When SiH3N(CH3)2 adsorbed on Si-terminated C54-TiSi2(111) precovered with 10.3 Cl per nm² (1.36 nm² cell) is calculated with rev-vdW-DF2 (remark: the surface itself rearranges; the layer rearranges into a lower form than its reference; it may split as it lands; the layer has a lower arrangement that the search missed; may include a further rebuilding of the surface), the adsorbate C–N bond length is 1.46 Å, the adsorbate N–Si bond length is 1.71 Å and the longest Si-H bond length in the adsorbate is 1.58 Å.